Computed values

IGZO (P2/m, monoclinic), chromium atom occupying a gallium lattice site, Ga and Zn ordered in rows, charge +2, spin 1/2, about Cs symmetry, nucleus: Zn with 4 O at 1.95 to 2.02 Å, 3.31 Å from the atom with the most spin, mean of 2 alike by PBEsol on HSE06 geometries -> ⁶⁷Zn electric quadrupole coupling e²qQ/h -7.94 MHz, site spin magnetisation (Voronoi-cell integration) 0.003 electrons
wurtzite ZnO (P63mc), vacancy of Zn, charge +1, spin 3/2, about C3v symmetry, nucleus: Zn with 4 O at 1.96 to 1.98 Å, 3.58 Å from the atom with the most spin, mean of 3 alike by PBEsol on HSE06 geometries -> ⁶⁷Zn electric quadrupole coupling e²qQ/h -0.96 MHz, site spin magnetisation (Voronoi-cell integration) 0.004 electrons
diamond cubic silicon (Fd-3m, cubic), arsenic on a lattice site complexed with zinc on a lattice site, charge +1, spin 1, about C3v symmetry, nucleus: Zn with 3 Si at 2.43 to 2.44 Å and 1 As at 2.44 Å, part of the defect and with the most spin by DD-PBE0 on HSE06 geometries (remark: the ground state is unsure; probably depends on the cell's size) -> ⁶⁷Zn electric quadrupole coupling e²qQ/h -1.29 MHz, site spin magnetisation (Voronoi-cell integration) 0.189 electrons
4H-SiC (P63mc), Zn on Si's site, 4H polytype, charge +1, spin 3/2, on the hexagonal site of Si, about C3v symmetry, nucleus: Zn with 4 C at 2.06 to 2.08 Å, part of the defect, 2.06 Å from the atom with the most spin by PBEsol on HSE06 geometries -> ⁶⁷Zn electric quadrupole coupling e²qQ/h -0.43 MHz, site spin magnetisation (Voronoi-cell integration) 0.195 electrons
hexagonal gallium nitride, zinc atom occupying a gallium lattice site, charge 0, spin 1/2, about Cs symmetry, nucleus: Zn with 4 N at 1.98 to 2.15 Å, part of the defect, 2.15 Å from the atom with the most spin by DD-PBE0 on HSE06 geometries -> ⁶⁷Zn electric quadrupole coupling e²qQ/h 36.0 MHz, site spin magnetisation (Voronoi-cell integration) 0.034 electrons